Formula & System & Theory & Shortest S-Cu contact [Å] & Sulfur solute charge by Bader partitioning [e] & Expansion normal to the boundary relative to the clean boundary [Å] \\
\hline
S in fcc Cu (at the Σ7 (321)[-111] STGB) & substituting for Cu, 1.05 solute atoms per nm² & DFT-r2SCAN & 2.29 & -0.81 & 0.00 \\